First-principles data

With hybrid DFT (HSE06), we obtain for Li2VNbO6 (space group R3) (on the lattice of Li2TaNbO6) a calculated smallest direct gap of 4.092 eV. With DFT (r2SCAN), we obtain for CoPt3Ge4 (space group Pm) (+2.25% biaxial strain parallel to (001)) (remark: doubtful: the average over energy may be far from the value at the Fermi level itself, and can even change the other way) a density of states within about 0.2 eV of the Fermi level of 0.323 states/eV per atom.